Relaxed structures from a DFT study of the reaction O-Co(C5H5)* + MeOH → O-Co(OMe)* + CpH (co-reactant's ligand exchange; following O-H* + CoCp2 → O-Co(C5H5)* + CpH; the grafted Co is bonded to one O and one OH of the surface) on α-cristobalite SiO2(101) with 4.9 single silanols per nm²

They can include metastable forms and reference structures, such as a clean host or a free molecule. Learned potentials proposed many of the starting structures, and made any amorphous part.

A slab (CCoH18O65Si32, net moment 1 μB), relaxed in r2SCAN+rVV10 with the first 40 atoms held:
117
Lattice="12.8567 0 0 -2.0524 12.6918 0 0 0 25" pbc="T T F"
H 7.08 2.814 6
H 3.353 5.987 6
H -0.375 9.16 6
H 8.755 12.333 6
H 1.73 0.184 6.474
H 10.859 3.357 6.474
H 7.132 6.53 6.474
H 3.405 9.703 6.474
O 5.86 1.102 7.332
O 2.133 4.275 7.332
O 11.262 7.448 7.332
O 7.535 10.621 7.332
Si 6.589 2.542 7.355
Si 2.862 5.715 7.355
Si -0.866 8.888 7.355
Si 8.264 12.061 7.355
Si 2.254 0.294 7.843
O 9.266 0.518 7.774
Si 11.383 3.467 7.843
O 5.539 3.691 7.774
Si 7.656 6.64 7.843
O 1.812 6.864 7.774
Si 3.929 9.813 7.843
O 10.942 10.037 7.774
O 0 2.816 7.898
O 9.129 5.989 7.898
O 5.402 9.162 7.898
O 1.675 12.335 7.898
Si 5.232 0.017 8.345
O 2.383 1.84 8.29
Si 1.505 3.19 8.345
O 11.512 5.013 8.29
Si 10.634 6.363 8.345
O 7.785 8.186 8.29
Si 6.907 9.536 8.345
O 4.058 11.358 8.29
O 7.806 2.577 8.414
O 4.078 5.75 8.414
O 0.351 8.923 8.414
O 9.48 12.096 8.414
Si 9.111 1.726 8.837
O 10.408 2.682 8.863
Si 5.375 4.89 8.858
O 6.679 5.845 8.864
Si 1.649 8.067 8.864
O 2.957 9.016 8.861
Si 10.771 11.235 8.852
O -0.777 12.186 8.864
O 1.517 3.818 9.829
O 10.661 7.011 9.819
O 6.927 10.153 9.836
O 5.321 0.6 9.86
O 8.941 1.147 10.331
O 10.478 10.673 10.334
O 5.174 4.307 10.354
O 1.456 7.536 10.379
O 1.681 11.601 11.087
Si 4.534 0.296 11.233
O 0.03 2.164 11.24
O 9.122 5.39 11.197
Si 9.962 6.774 11.246
Si 0.849 3.564 11.271
O 5.459 8.491 11.263
Si 6.268 9.889 11.278
O 3.581 1.552 11.548
O -0.146 4.786 11.619
O 8.966 7.998 11.577
O 5.283 11.131 11.622
Si 9.393 1.433 11.853
Si 5.612 4.495 11.904
Si 1.875 7.766 11.934
Si 10.987 10.862 11.859
O -0.417 10.201 11.985
O 7.106 3.929 12.149
O 10.822 0.779 12.189
O 9.519 2.998 12.199
O 3.352 7.174 12.2
O -1.724 12.425 12.24
Si 8.647 4.349 12.35
O 5.677 6.057 12.299
Si 1.077 10.705 12.341
Si 12.387 1.124 12.388
O 2.02 3.528 12.385
O 11.104 6.745 12.388
Si 4.912 7.475 12.42
O 1.932 9.318 12.36
O 7.399 9.927 12.428
O 5.612 0.171 12.509
Si 3.326 2.634 12.734
Si 5.086 12.271 12.728
O 8.242 0.73 12.753
O 4.592 3.643 12.832
Si -0.416 5.91 12.755
O 0.83 6.929 12.849
Si 8.729 9.07 12.768
O 9.967 10.1 12.858
O 1.161 11.622 13.651
O -0.216 1.798 13.848
O 8.895 5.032 13.809
O 5.195 8.155 13.868
H 3.031 0.839 14.025
O 3.011 1.816 14.099
H 9.799 4.973 14.148
H 0.685 1.734 14.194
O -0.782 5.191 14.17
H 6.095 8.079 14.212
O 8.4 8.306 14.164
Co 2.948 11.64 14.197
H 8.753 7.418 14.289
O 4.972 11.698 14.272
H -0.375 4.34 14.364
H 5.174 10.779 14.499
H 1.661 8.856 15.11
O 2.996 10.41 15.433
C 1.897 9.637 15.844
H 1.002 10.246 16.001
H 2.158 9.149 16.789

A slab (CCoH18O65Si32, net moment 3 μB), relaxed in r2SCAN+rVV10 with the first 40 atoms held:
117
Lattice="12.8567 0 0 -2.0524 12.6918 0 0 0 25" pbc="T T F"
H 7.08 2.814 6
H 3.353 5.987 6
H -0.375 9.16 6
H 8.755 12.333 6
H 1.73 0.184 6.474
H 10.859 3.357 6.474
H 7.132 6.53 6.474
H 3.405 9.703 6.474
O 5.86 1.102 7.332
O 2.133 4.275 7.332
O 11.262 7.448 7.332
O 7.535 10.621 7.332
Si 6.589 2.542 7.355
Si 2.862 5.715 7.355
Si -0.866 8.888 7.355
Si 8.264 12.061 7.355
Si 2.254 0.294 7.843
O 9.266 0.518 7.774
Si 11.383 3.467 7.843
O 5.539 3.691 7.774
Si 7.656 6.64 7.843
O 1.812 6.864 7.774
Si 3.929 9.813 7.843
O 10.942 10.037 7.774
O 0 2.816 7.898
O 9.129 5.989 7.898
O 5.402 9.162 7.898
O 1.675 12.335 7.898
Si 5.232 0.017 8.345
O 2.383 1.84 8.29
Si 1.505 3.19 8.345
O 11.512 5.013 8.29
Si 10.634 6.363 8.345
O 7.785 8.186 8.29
Si 6.907 9.536 8.345
O 4.058 11.358 8.29
O 7.806 2.577 8.414
O 4.078 5.75 8.414
O 0.351 8.923 8.414
O 9.48 12.096 8.414
Si 9.107 1.721 8.848
O 10.408 2.677 8.864
Si 5.377 4.891 8.855
O 6.678 5.848 8.863
Si 1.649 8.065 8.855
O 2.954 9.018 8.864
Si 10.78 11.237 8.854
O -0.775 12.194 8.863
O 5.264 0.654 9.823
O 1.533 3.836 9.822
O 10.657 7.01 9.821
O 6.9 10.167 9.835
O 8.93 1.148 10.349
O 5.191 4.304 10.349
O 1.444 7.492 10.351
O 10.577 10.67 10.352
O 0.087 2.17 11.234
O 9.164 5.374 11.225
O 1.746 11.679 11.233
Si 4.57 0.404 11.253
Si 0.865 3.591 11.264
Si 9.975 6.776 11.258
O 5.463 8.529 11.302
Si 6.256 9.937 11.294
O 3.557 1.619 11.568
O -0.158 4.794 11.598
O 8.974 7.997 11.591
O 5.256 11.16 11.658
Si 9.424 1.395 11.871
Si 5.656 4.514 11.888
Si 1.916 7.705 11.888
Si 11.075 10.872 11.883
O 10.881 0.77 12.142
O 7.134 3.915 12.142
O 3.384 7.075 12.115
O -0.318 10.248 12.102
O 9.536 2.963 12.227
O 5.763 6.081 12.252
O 2.04 9.264 12.271
O -1.659 12.439 12.259
O 5.738 0.45 12.383
Si 12.434 1.131 12.376
O 2.023 3.605 12.396
Si 8.675 4.323 12.364
O 11.13 6.772 12.39
Si 4.922 7.453 12.399
O 7.429 9.972 12.409
Si 1.22 10.661 12.403
Si 3.337 2.722 12.736
Si -0.4 5.916 12.744
Si 5.037 12.345 12.731
O 8.361 0.632 12.828
O 4.61 3.715 12.833
O 0.864 6.917 12.837
Si 8.752 9.104 12.754
O 10.019 10.103 12.842
O -0.193 1.817 13.838
O 8.91 4.999 13.829
O 1.475 11.361 13.822
O 5.084 8.071 13.89
O 3.001 1.954 14.134
H 3.29 1.034 14.205
H 0.712 1.774 14.176
H 9.817 4.959 14.162
O -0.755 5.189 14.159
O 8.417 8.374 14.169
O 4.717 11.737 14.232
H -0.372 4.32 14.322
H 8.772 7.491 14.314
H 5.977 8.119 14.252
H 5.359 11.194 14.706
Co 2.871 10.972 14.923
O 3.777 10.165 16.193
H 3.425 8.13 16.279
C 3.5 9.006 16.933
H 2.566 9.106 17.499
H 4.308 8.831 17.65

A slab (CCoH18O65Si32, net moment 1 μB), relaxed in r2SCAN+rVV10 with the first 40 atoms held:
117
Lattice="12.8567 0 0 -2.0524 12.6918 0 0 0 25" pbc="T T F"
H 7.08 2.814 6
H 3.353 5.987 6
H -0.375 9.16 6
H 8.755 12.333 6
H 1.73 0.184 6.474
H 10.859 3.357 6.474
H 7.132 6.53 6.474
H 3.405 9.703 6.474
O 5.86 1.102 7.332
O 2.133 4.275 7.332
O 11.262 7.448 7.332
O 7.535 10.621 7.332
Si 6.589 2.542 7.355
Si 2.862 5.715 7.355
Si -0.866 8.888 7.355
Si 8.264 12.061 7.355
Si 2.254 0.294 7.843
O 9.266 0.518 7.774
Si 11.383 3.467 7.843
O 5.539 3.691 7.774
Si 7.656 6.64 7.843
O 1.812 6.864 7.774
Si 3.929 9.813 7.843
O 10.942 10.037 7.774
O 0 2.816 7.898
O 9.129 5.989 7.898
O 5.402 9.162 7.898
O 1.675 12.335 7.898
Si 5.232 0.017 8.345
O 2.383 1.84 8.29
Si 1.505 3.19 8.345
O 11.512 5.013 8.29
Si 10.634 6.363 8.345
O 7.785 8.186 8.29
Si 6.907 9.536 8.345
O 4.058 11.358 8.29
O 7.806 2.577 8.414
O 4.078 5.75 8.414
O 0.351 8.923 8.414
O 9.48 12.096 8.414
Si 9.108 1.722 8.846
O 10.408 2.677 8.864
Si 5.375 4.89 8.854
O 6.678 5.845 8.864
Si 1.651 8.065 8.855
O 2.953 9.021 8.863
Si 10.779 11.238 8.852
O -0.774 12.192 8.863
O 5.278 0.649 9.829
O 1.543 3.844 9.817
O 10.632 7.003 9.828
O 6.912 10.161 9.834
O 8.935 1.139 10.344
O 5.167 4.291 10.339
O 1.465 7.493 10.355
O 10.569 10.679 10.35
O 0.094 2.181 11.219
O 1.761 11.673 11.231
Si 4.587 0.397 11.257
Si 0.876 3.6 11.259
O 9.166 5.396 11.291
Si 9.98 6.796 11.289
O 5.467 8.524 11.312
Si 6.277 9.92 11.293
O 3.574 1.606 11.583
O -0.142 4.802 11.598
O 8.995 8.027 11.637
O 5.268 11.15 11.635
Si 9.445 1.399 11.858
Si 5.661 4.495 11.87
Si 1.94 7.697 11.891
Si 11.081 10.89 11.873
O 10.9 0.768 12.127
O 7.13 3.862 12.076
O 3.408 7.079 12.141
O -0.316 10.242 12.066
O 9.548 2.964 12.206
O 5.783 6.06 12.225
O -1.623 12.459 12.239
O 2.05 9.261 12.281
O 5.749 0.42 12.402
Si 12.451 1.14 12.361
O 2.036 3.601 12.388
Si 8.653 4.304 12.377
O 11.163 6.783 12.391
Si 4.962 7.435 12.419
O 7.438 9.978 12.411
Si 1.214 10.65 12.381
Si 3.346 2.72 12.74
Si 5.072 12.337 12.699
O 8.384 0.628 12.819
O 4.621 3.708 12.836
Si -0.38 5.917 12.754
O 0.89 6.918 12.845
Si 8.779 9.143 12.8
O 10.036 10.155 12.856
O -0.187 1.83 13.823
O 1.449 11.347 13.818
O 8.757 4.892 13.88
O 5.308 7.969 13.899
O 3.004 1.956 14.14
H 3.253 1.024 14.195
H 0.718 1.802 14.164
H 9.624 5.149 14.213
O -0.693 5.189 14.172
O 4.806 11.683 14.216
H -0.437 4.265 14.265
O 8.606 8.493 14.267
H 7.776 8.03 14.429
H 4.735 8.595 14.412
H 5.5 11.135 14.605
Co 3 10.933 14.652
H 2.541 7.9 15.42
O 3.825 9.539 15.416
C 3.03 8.594 16.114
H 2.262 9.088 16.718
H 3.673 8.019 16.786

A slab (CCoH18O65Si32, net moment 3 μB), relaxed in r2SCAN+rVV10 with the first 40 atoms held:
117
Lattice="12.8567 0 0 -2.0524 12.6918 0 0 0 25" pbc="T T F"
H 7.08 2.814 6
H 3.353 5.987 6
H -0.375 9.16 6
H 8.755 12.333 6
H 1.73 0.184 6.474
H 10.859 3.357 6.474
H 7.132 6.53 6.474
H 3.405 9.703 6.474
O 5.86 1.102 7.332
O 2.133 4.275 7.332
O 11.262 7.448 7.332
O 7.535 10.621 7.332
Si 6.589 2.542 7.355
Si 2.862 5.715 7.355
Si -0.866 8.888 7.355
Si 8.264 12.061 7.355
Si 2.254 0.294 7.843
O 9.266 0.518 7.774
Si 11.383 3.467 7.843
O 5.539 3.691 7.774
Si 7.656 6.64 7.843
O 1.812 6.864 7.774
Si 3.929 9.813 7.843
O 10.942 10.037 7.774
O 0 2.816 7.898
O 9.129 5.989 7.898
O 5.402 9.162 7.898
O 1.675 12.335 7.898
Si 5.232 0.017 8.345
O 2.383 1.84 8.29
Si 1.505 3.19 8.345
O 11.512 5.013 8.29
Si 10.634 6.363 8.345
O 7.785 8.186 8.29
Si 6.907 9.536 8.345
O 4.058 11.358 8.29
O 7.806 2.577 8.414
O 4.078 5.75 8.414
O 0.351 8.923 8.414
O 9.48 12.096 8.414
Si 9.107 1.721 8.846
O 10.408 2.676 8.864
Si 5.375 4.89 8.853
O 6.678 5.845 8.864
Si 1.651 8.065 8.855
O 2.953 9.022 8.863
Si 10.779 11.238 8.852
O -0.774 12.193 8.863
O 5.278 0.654 9.826
O 1.541 3.842 9.819
O 10.631 7.002 9.829
O 6.912 10.163 9.832
O 8.934 1.138 10.345
O 5.165 4.29 10.338
O 1.469 7.494 10.355
O 10.572 10.677 10.35
O 0.084 2.189 11.225
O 1.748 11.681 11.213
Si 4.581 0.4 11.252
Si 0.873 3.604 11.262
O 9.169 5.396 11.297
Si 9.98 6.797 11.291
O 5.476 8.521 11.312
Si 6.277 9.922 11.292
O 3.572 1.612 11.579
O -0.137 4.812 11.6
O 8.994 8.028 11.638
O 5.261 11.148 11.63
Si 9.439 1.396 11.861
Si 5.66 4.495 11.868
Si 1.945 7.705 11.891
Si 11.082 10.892 11.873
O 10.894 0.765 12.132
O 7.129 3.861 12.074
O 3.41 7.086 12.148
O -0.315 10.247 12.073
O 9.543 2.96 12.211
O 5.784 6.059 12.221
O -1.626 12.462 12.235
O 2.059 9.274 12.268
O 5.74 0.413 12.398
Si 12.445 1.142 12.363
O 2.032 3.601 12.392
Si 8.651 4.303 12.38
O 11.163 6.789 12.393
Si 4.967 7.436 12.421
O 7.441 9.987 12.406
Si 1.216 10.661 12.373
Si 3.345 2.722 12.739
Si 5.063 12.332 12.699
O 8.376 0.622 12.82
O 4.619 3.711 12.835
Si -0.375 5.928 12.755
O 0.89 6.934 12.846
Si 8.777 9.147 12.798
O 10.038 10.155 12.857
O -0.19 1.824 13.828
O 1.477 11.35 13.807
O 8.75 4.888 13.884
O 5.318 7.98 13.896
O 3.007 1.955 14.138
H 3.274 1.028 14.197
H 0.716 1.796 14.166
O -0.682 5.201 14.176
H 9.613 5.159 14.215
O 4.79 11.669 14.208
H -0.428 4.276 14.267
O 8.594 8.498 14.265
H 7.752 8.055 14.425
H 4.697 8.521 14.455
H 5.525 11.216 14.64
Co 2.974 10.773 14.669
O 3.77 9.381 15.482
H 2.37 7.881 15.828
C 3.165 8.432 16.343
H 3.922 7.714 16.671
H 2.742 8.92 17.226

A slab (CCoH18O65Si32, net moment 3 μB), relaxed in r2SCAN+rVV10 with the first 40 atoms held:
117
Lattice="12.8567 0 0 -2.0524 12.6918 0 0 0 25" pbc="T T F"
H 7.08 2.814 6
H 3.353 5.987 6
H -0.375 9.16 6
H 8.755 12.333 6
H 1.73 0.184 6.474
H 10.859 3.357 6.474
H 7.132 6.53 6.474
H 3.405 9.703 6.474
O 5.86 1.102 7.332
O 2.133 4.275 7.332
O 11.262 7.448 7.332
O 7.535 10.621 7.332
Si 6.589 2.542 7.355
Si 2.862 5.715 7.355
Si -0.866 8.888 7.355
Si 8.264 12.061 7.355
Si 2.254 0.294 7.843
O 9.266 0.518 7.774
Si 11.383 3.467 7.843
O 5.539 3.691 7.774
Si 7.656 6.64 7.843
O 1.812 6.864 7.774
Si 3.929 9.813 7.843
O 10.942 10.037 7.774
O 0 2.816 7.898
O 9.129 5.989 7.898
O 5.402 9.162 7.898
O 1.675 12.335 7.898
Si 5.232 0.017 8.345
O 2.383 1.84 8.29
Si 1.505 3.19 8.345
O 11.512 5.013 8.29
Si 10.634 6.363 8.345
O 7.785 8.186 8.29
Si 6.907 9.536 8.345
O 4.058 11.358 8.29
O 7.806 2.577 8.414
O 4.078 5.75 8.414
O 0.351 8.923 8.414
O 9.48 12.096 8.414
Si 9.108 1.72 8.849
O 10.407 2.677 8.865
Si 5.379 4.895 8.852
O 6.681 5.85 8.862
Si 1.649 8.063 8.852
O 2.952 9.02 8.862
Si 10.778 11.236 8.853
O -0.777 12.193 8.862
O 5.235 0.642 9.846
O 1.516 3.825 9.825
O 10.648 7.004 9.824
O 6.941 10.189 9.818
O 8.93 1.135 10.346
O 1.462 7.456 10.335
O 10.562 10.65 10.34
O 5.203 4.338 10.357
O 5.462 8.516 11.196
Si 6.262 9.918 11.245
O 1.665 11.714 11.247
Si 4.522 0.415 11.278
O 0.053 2.175 11.258
Si 0.842 3.591 11.269
O 9.191 5.355 11.254
Si 9.98 6.77 11.268
O -0.173 4.806 11.593
O 8.962 7.979 11.602
O 5.233 11.124 11.58
O 3.588 1.665 11.672
Si 9.41 1.362 11.876
Si 5.669 4.567 11.892
Si 1.93 7.706 11.866
Si 11.063 10.85 11.87
O 3.405 7.095 12.125
O -0.344 10.195 12.083
O 10.866 0.744 12.162
O 9.505 2.925 12.246
O 7.132 3.938 12.156
O 2.052 9.274 12.186
O -1.663 12.42 12.222
O 5.801 6.134 12.268
O 5.692 0.356 12.441
Si 12.426 1.106 12.386
O 1.996 3.619 12.395
Si 8.684 4.307 12.387
O 11.138 6.79 12.397
Si 4.943 7.497 12.356
O 7.398 9.95 12.391
Si 1.188 10.635 12.395
Si -0.39 5.932 12.741
Si 8.731 9.101 12.75
Si 5.037 12.256 12.699
O 8.322 0.583 12.805
Si 3.335 2.81 12.811
O 4.606 3.815 12.84
O 0.883 6.923 12.823
O 9.993 10.102 12.832
O 5.164 8.241 13.796
O 1.431 11.239 13.841
O -0.188 1.75 13.859
O 8.924 4.956 13.86
H 0.709 1.69 14.215
H 9.834 4.924 14.185
O -0.743 5.226 14.165
H 6.059 8.171 14.159
O 8.364 8.396 14.17
H 4.876 10.594 14.238
O 4.727 11.549 14.168
O 3.027 2.195 14.264
H 6.394 2.332 14.312
H -0.25 4.438 14.415
H 8.821 7.584 14.408
Co 2.741 12.303 14.55
H 3.796 1.884 14.829
C 6.25 1.976 15.339
O 5.106 1.153 15.462
H 7.151 1.433 15.644
H 6.143 2.851 15.987

A slab (CCoH18O65Si32, net moment 3 μB), relaxed in r2SCAN+rVV10 with the first 40 atoms held:
117
Lattice="12.8567 0 0 -2.0524 12.6918 0 0 0 25" pbc="T T F"
H 7.08 2.814 6
H 3.353 5.987 6
H -0.375 9.16 6
H 8.755 12.333 6
H 1.73 0.184 6.474
H 10.859 3.357 6.474
H 7.132 6.53 6.474
H 3.405 9.703 6.474
O 5.86 1.102 7.332
O 2.133 4.275 7.332
O 11.262 7.448 7.332
O 7.535 10.621 7.332
Si 6.589 2.542 7.355
Si 2.862 5.715 7.355
Si -0.866 8.888 7.355
Si 8.264 12.061 7.355
Si 2.254 0.294 7.843
O 9.266 0.518 7.774
Si 11.383 3.467 7.843
O 5.539 3.691 7.774
Si 7.656 6.64 7.843
O 1.812 6.864 7.774
Si 3.929 9.813 7.843
O 10.942 10.037 7.774
O 0 2.816 7.898
O 9.129 5.989 7.898
O 5.402 9.162 7.898
O 1.675 12.335 7.898
Si 5.232 0.017 8.345
O 2.383 1.84 8.29
Si 1.505 3.19 8.345
O 11.512 5.013 8.29
Si 10.634 6.363 8.345
O 7.785 8.186 8.29
Si 6.907 9.536 8.345
O 4.058 11.358 8.29
O 7.806 2.577 8.414
O 4.078 5.75 8.414
O 0.351 8.923 8.414
O 9.48 12.096 8.414
Si 9.107 1.721 8.846
O 10.408 2.676 8.864
Si 5.375 4.89 8.854
O 6.678 5.845 8.864
Si 1.651 8.065 8.855
O 2.953 9.022 8.863
Si 10.779 11.239 8.852
O -0.774 12.193 8.863
O 5.28 0.654 9.826
O 1.54 3.842 9.819
O 10.631 7.002 9.829
O 6.914 10.163 9.832
O 8.933 1.138 10.344
O 5.165 4.291 10.339
O 10.571 10.677 10.35
O 1.467 7.496 10.356
O 0.081 2.19 11.225
O 1.746 11.68 11.208
Si 4.581 0.398 11.251
Si 0.872 3.603 11.261
O 9.168 5.395 11.297
Si 9.979 6.797 11.291
O 5.477 8.518 11.307
Si 6.276 9.92 11.29
O 3.572 1.611 11.577
O -0.137 4.813 11.6
O 8.994 8.028 11.638
O 5.26 11.145 11.626
Si 9.436 1.394 11.861
Si 5.658 4.495 11.869
Si 1.943 7.707 11.891
Si 11.079 10.893 11.873
O 10.892 0.765 12.134
O 7.127 3.862 12.077
O 3.408 7.088 12.146
O -0.317 10.248 12.074
O 9.54 2.959 12.212
O 5.781 6.06 12.225
O -1.628 12.463 12.234
O 2.056 9.276 12.271
O 5.738 0.408 12.4
Si 12.443 1.143 12.363
O 2.031 3.599 12.391
Si 8.65 4.303 12.381
O 11.162 6.788 12.393
Si 4.965 7.438 12.42
O 7.438 9.985 12.407
Si 1.213 10.664 12.371
Si 3.344 2.72 12.738
Si 5.061 12.326 12.698
O 8.372 0.619 12.819
O 4.617 3.71 12.835
Si -0.376 5.928 12.756
O 0.888 6.936 12.846
Si 8.776 9.147 12.799
O 10.035 10.156 12.856
O -0.19 1.826 13.828
O 1.475 11.359 13.802
O 8.751 4.888 13.885
O 5.313 7.992 13.891
O 3.006 1.95 14.136
H 3.267 1.021 14.189
H 0.716 1.798 14.164
O -0.683 5.201 14.176
H 9.616 5.158 14.214
O 4.789 11.657 14.204
H -0.428 4.277 14.268
O 8.596 8.498 14.266
H 7.755 8.055 14.428
H 4.682 8.516 14.456
H 5.521 11.185 14.622
Co 2.968 10.769 14.665
O 3.741 9.361 15.474
H 2.245 7.953 15.813
C 3.106 8.411 16.313
H 3.818 7.62 16.562
H 2.768 8.879 17.242
